Calculated properties

Sr5Pt2Au2 (space group Cmce) by DFT-r2SCAN => ΔHf -0.80 eV per atom
Ti6CoTe2 (space group P-62m) by DFT-r2SCAN => ΔHf -0.46 eV per atom
Y2Ge3 (space group Immm) by DFT-r2SCAN => ΔHf -0.80 eV per atom
Ba2MnAlTe5 (space group Cmc21) by r2SCAN+rVV10 => ΔHf -1.18 eV per atom
BiFeO4 (space group Cmmm) by r2SCAN+U => ΔHf -1.27 eV per atom
CuGaGe (space group F-43m) by DFT-r2SCAN => ΔHf 0.03 eV per atom
Ta3Ru2 (space group P4/mmm) by DFT-r2SCAN => ΔHf -0.32 eV per atom
NiIrPt2 (space group R3m) by DFT-r2SCAN => ΔHf -0.01 eV per atom
CsNaAl2I8 (space group P-3) by r2SCAN+rVV10 => ΔHf -1.10 eV per atom
Cs2Mo3O9(TeO3) (space group P63) by DFT-r2SCAN => ΔHf -2.04 eV per atom
C22H30MnN12O8 (space group P-1) by r2SCAN+rVV10 => ΔHf -0.32 eV per atom
Er4Ir7Ge6 (space group Im-3m) by DFT-r2SCAN => ΔHf -0.98 eV per atom